Experimentally, ZnTe (zincblende, F-43m) has an electron affinity of 3.53 eV. When the (110) face of ZnTe (zinc telluride) (12.8 Å thick layer) is calculated with DFT-LDA, the EA is 3.41 eV.
We ran PBEsol+SOC on BaPbUCoO₆ (F4̄3m, #216) and found that its maximum local spin moment is 2.448 μB and its maximum absolute local orbital moment is 0.226 μB.
When the (111) surface of CmO2 (Fm-3m) (9.3 Å film) is calculated with DFT (PBEsol), the maximum local spin moment is 5.756 μB.
We ran DFT (PBEsol) on Ti₄AuC₂Sb (P6̄m2, #187) and found that its E_form is -0.74 eV/atom.
We ran HSE06 hybrid DFT on Cd substituting for Mg (8-fold site) in Mg5Au3 (P63/mcm) (1 in 20) (remark: doubtful: it includes the strain energy of another functional's geometry) and found that its energy of substitution is 0.37 eV.
When Ca2PbBr6 (P-31m) is calculated with DFT (PBEsol), the elastic stiffness c13 is 21.93 GPa, the elastic stiffness c33 is 31.14 GPa, the elastic stiffness c44 is 13.60 GPa, the Poisson's ratio (Voigt–Reuss–Hill average) is 0.341, the longitudinal wave velocity of the polycrystalline aggregate is 3.038 km s⁻¹ and the isotropic aggregate VS is 1.494 km s⁻¹.
When Te_Se⁰ (next to 3 Cd and 1 Hg) in Cd₂HgSe₂Te (Cm, #8) (36-atom cell, chemical potentials of the pure elements) is calculated with DFT-LDA (remark: doubtful: it includes the strain energy of another functional's geometry), the formation enthalpy is 0.14 eV.
We ran DFT (PBEsol) on La₄CoTe₂ (lanthanum cobalt telluride) (I4/mmm, #139) and found that its V/N is 29.4 Å3/atom.
When Ti₃Fe₅RuSi₃ (titanium iron ruthenium silicide) (Imm2, #44) is calculated with rev-vdW-DF2 (remark: doubtful: the gap is so narrow that the bands may be inverted), the electron band mass is 1.65 m0.
We ran MACE-MPA-0 (machine-learned potential) on the Cu-Pt-Ni-Al compound Cu₂PtNiAl₄ (P4/mmm, #123) and found that its E_form is -0.51 eV/atom.
When a neutral As interstitial in Pa3As4 (I-43d) (28-atom cell) is calculated with r2SCAN meta-GGA, the average DOS within approximately ±0.4 eV of the Fermi level is 1.410 states/eV per atom.
When the (110) face of W-Pt-Cu compound W₄Pt₅Cu (P4/mmm, #123) (7.7 Å thick layer) is calculated with DFT-LDA (remark: doubtful: it includes the strain energy of another functional's geometry), the E_surf is 3.25 J/m².
When a neutral Ca-on-Ba antisite (site 2 of 2) in Ba3CaTe4 (Cmmm) (32-atom cell) is calculated with HISS, the calculated widest DOS gap near the Fermi level EF is 2.532 eV and the calculated energy of the lowest unoccupied state relative to the highest occupied state is 2.532 eV.
When the (100) face of Ba₂MgAsSb (Cmc2₁, #36) (4.7 Å thick layer) is calculated with HSE06 hybrid DFT, the IP is 2.81 eV.
When the (100) surface of Ti2Co (I4/mmm) (11.8 Å film) is calculated with DFT (PBEsol), the total magnetic moment per atom is 0.16 Bohr magnetons per atom.
When Ag_Cu (site 3 of 5) in Pt-Cu compound Pt₇Cu₅ (P4mm, #99) (doped with 20% silver) is calculated with HSE12s, the average DOS within approximately ±0.4 eV of the Fermi level is 0.527 states/eV per atom.
When a (100) film of NiAl2 (about 8 Å thick ({100} on the underlying tetragonal axes)) is calculated with DFT-LDA, the average DOS within approximately ±0.2 eV of the Fermi level is 0.323 states/eV per atom.
When FrYO₂ (francium yttrium oxide) (P6₃/mmc, #194) is calculated with r²SCAN+D3(BJ), the directionally averaged hole effective mass (harmonic mean) is 0.907 m0.
We ran vdW-DF-cx on the (110) face of inverse Heusler Mn₂CoGe (F4̄3m, #216) (8.0 Å thick layer) (remark: doubtful: it includes the strain energy of another functional's geometry) and found that its E_surf is 2.61 J/m².
We ran r2SCAN meta-GGA on the Hf-Ta-Nb compound HfTa₂Nb₂ (R3̄m, #166) and found that its E_form is 0.04 eV/atom.
When Zr_Hf⁰ in HfZr₃CN₃ (P4mm, #99) (32-atom cell, chemical potentials of the pure elements) is calculated with DFT-LDA (remark: doubtful: it includes the strain energy of another functional's geometry), the formation enthalpy is -0.02 eV.
When a slab model of the (0001) surface of Ru-Co compound Ru₂Co₅ (~14 Å slab cut parallel to {111} of the cubic parent structure, with Cu occupying the outermost Ru sites) is calculated with DFT (PBEsol), the average nearest-neighbor distance ⟨dNN⟩ is 2.444 angstrom, the z_max − z_min of the atomic positions is 11.79 angstrom and the distance from a substituent to the closest unsubstituted atom of the slab is 2.500 angstrom.
When the (010) surface of SrMg5In6 (Cmmm) (14.2 Å film) is calculated with DFT-LDA (remark: doubtful), the average DOS within approximately ±0.2 eV of the Fermi level is 0.472 states/eV per atom.
When LaCrOSe₂ (C2/m, #12) is calculated with HSE06 hybrid DFT, the maximum local spin moment is 3.136 μB.
When a slab model of the (110) surface of Ru-Cu-Al compound Ru₄CuAl₅ (thickness ≈ 9 Å, indexed as {310} in the underlying cubic cell) is calculated with DFT-LDA, the electron work function is 4.58 eV.
When LaAu7Zn5 (C2) is calculated with r2SCAN meta-GGA, the lattice parameter along the a axis is 10.62 angstrom, the lattice parameter b is 9.160 angstrom and the cell parameter along the c axis is 5.259 angstrom.
When Pb5SnS2Te4 (Pm) is calculated with r2SCAN meta-GGA, the calculated widest DOS gap near the Fermi level EF is 0.715 eV and the calculated energy of the lowest unoccupied state relative to the highest occupied state is 0.715 eV.
We ran GFN1-xTB (tight binding) on Bi₄STe₄Se (Cm, #8) and found that its V/N is 27.7 Å3/atom.
We ran r²SCAN+rVV10 on Zr substituting for Nb in CrTa2NbC4 (R3m) (1 in 4) and found that its average DOS within approximately ±0.4 eV of the Fermi level is 0.298 states/eV per atom, its spin polarization near the Fermi level is 2.32 %, its total spin moment per cell is 9.107 μB and its maximum local spin moment is 2.283 μB.
When the (110) face of Ti-Fe-Ga compound Ti₃Fe₄Ga (P4/mmm, #123) (4.1 Å thick layer) is calculated with PBEsol+SOC (remark: doubtful), the total magnetic moment per atom is 0.51 Bohr magnetons per atom.
We ran r2SCAN meta-GGA on Hf_Pb in PbO₂ (plumbic oxide) (Pnma, #62) (1-in-8 replacement) (remark: doubtful: the average over energy may be far from the value at the Fermi level itself, and can even change the other way) and found that its average DOS within approximately ±0.4 eV of the Fermi level is 0.272 states/eV per atom.
When the (101̄0) face of Y-Zn-Sn compound Y₄Zn₃Sn (R3̄m, #166) (7.3 Å thick layer) is calculated with HSE06 hybrid DFT, the calculated bandgap is 0.00 eV.